Computed values

Crystal  Space group  Case  Method  HSE06 band gap with 40% exact exchange [eV]
K2CuAuCl6  I4/mmm  share: 40  HSE06 with 40% exact exchange  0.93